Calculated properties

| Crystal | Symmetry | System | Theory | Remark | Result |
|---|---|---|---|---|---|
| VW2NbS8 | Pmm2 | As substituting for S (next to 2 Nb and 1 W), 6.25% As | optB88-vdW | doubtful | net μ_spin per cell 0.005 Bohr magnetons; largest local magnetic moment (spin contribution) 0.000 Bohr magnetons |
| TiN | - | neutral vacant N site, 32-atom cell | DFT-r2SCAN | - | mean radial displacement of the defect's first coordination shell (positive outward) 0.070 angstrom; largest atomic shift in the host crystal 0.070 angstrom |
| Ga2SeS | P63mc | free-standing 2D crystal, 3 layers | PBE+D3(BJ) | - | cleaving energy 0.3 J/m² |
| GeHf2O6 | C222 | - | HSE06@PBE | - | calculated largest energy gap near the Fermi level 6.013 eV; calculated HOMO-LUMO energy gap ΔEHL 6.013 eV |